First-principles data

Crystal & Space group & System & Functional & Result \\
\hline
orthorhombic ordered GaP$_{0.75}$Sb$_{0.25}$ & Amm2 & in the In$_{4}$P$_{3}$Sb lattice & r2SCAN & mean nearest-neighbour distance 2.566 angstrom; average distance from the Ga site to its 4 nearest neighbors 2.631 angstrom \\
2H-tungsten diselenide & - & (0001)-plane biaxial strain: -3.6%, cell clamped out of plane & PBE+D3(BJ) & mean nearest-neighbour distance 2.513 angstrom; d$_{min}$(W–first shell) 2.513 angstrom; longest W–neighbour distance in the first coordination sphere 2.513 angstrom \\
monoclinic ordered Hf$_{0.5}$Zr$_{0.25}$Ti$_{0.25}$N & C2/m & [001], [010] shear strain component = +3% & r2SCAN & mean nearest-neighbour distance 2.201 angstrom; d$_{min}$(Zr–first shell) 2.252 angstrom; longest Zr–neighbour distance in the first coordination sphere 2.293 angstrom \\
Al3InN4 & I4/mmm & on the lattice of Sc3InN4 & PBEsol & mean nearest-neighbour distance 2.199 angstrom; average distance from the Al site to its 6 nearest neighbors 2.245 angstrom \\
trigonal Co$_{2}$Nb & P$\bar{3}$m1 & in the VCo$_{2}$ lattice & PBEsol & mean nearest-neighbour distance 2.379 angstrom; average distance from the Nb site to its 12 nearest neighbors 2.546 angstrom \\
cubic ordered CdTe$_{0.75}$Se$_{0.25}$ & P$\bar{4}$3m & (111)-plane biaxial strain: +1%, cell clamped out of plane & PBE & mean nearest-neighbour distance 2.790 angstrom; d$_{min}$(Se–first shell) 2.740 angstrom; longest Se–neighbour distance in the first coordination sphere 2.746 angstrom \\
tetragonal GaMn & P4/mmm & in the TiGa lattice & PBEsol & mean nearest-neighbour distance 2.779 angstrom; average distance from the Mn site to its 12 nearest neighbors 2.781 angstrom \\
PtSn$_{2}$ZrSe$_{8}$ & - & isolated sheet, biaxial strain ε$_{∥}$ = +1.5% & PBEsol & mean nearest-neighbour distance 2.596 angstrom; thickness between the outermost atoms 3.174 angstrom; d$_{min}$(Sn–first shell) 2.702 angstrom; longest Sn–neighbour distance in the first coordination sphere 2.720 angstrom \\
SrCl2 & P42/mnm & - & r2SCAN & mean nearest-neighbour distance 2.894 angstrom; lattice parameter c 4.480 angstrom; minimum pair distance r$_{min}$ around Sr sites 2.894 angstrom \\
WSeO6 & Pmma & on the lattice of WMoO6 & PBE & mean nearest-neighbour distance 1.805 angstrom; average distance from the Se site to its 5 nearest neighbors 1.854 angstrom \\
WZrS4 & - & sheet, on the lattice of WMoS4 & PBE & mean nearest-neighbour distance 2.430 angstrom; thickness between the outermost atoms 3.383 angstrom; average distance from the Zr site to its 6 nearest neighbors 2.509 angstrom \\
As & - & sheet, -1% biaxial strain in its plane & LDA & mean nearest-neighbour distance 2.443 angstrom; thickness between the outermost atoms 2.402 angstrom; d$_{min}$(As–first shell) 2.443 angstrom; longest As–neighbour distance in the first coordination sphere 2.484 angstrom \\
rock-salt silver chloride & - & (111)-plane biaxial strain: -3%, cell clamped out of plane & PBE & mean nearest-neighbour distance 2.747 angstrom; d$_{min}$(Ag–first shell) 2.747 angstrom; longest Ag–neighbour distance in the first coordination sphere 2.747 angstrom \\
Sr2ZrSnO6 & C2/m & on the lattice of Sr2RuSnO6 & PBE & mean nearest-neighbour distance 2.130 angstrom; average distance from the Zr site to its 6 nearest neighbors 2.060 angstrom \\
trigonal ordered ZrS$_{1.5}$Te$_{0.5}$ & P3m1 & in the W$_{2}$S$_{3}$Te lattice & PBE+D3(BJ) & mean nearest-neighbour distance 2.561 angstrom; average distance from the Zr site to its 6 nearest neighbors 2.607 angstrom \\
HgZnS2 & P3m1 & on the lattice of HgZnSe2 & PBE & mean nearest-neighbour distance 2.529 angstrom; average distance from the S site to its 4 nearest neighbors 2.601 angstrom \\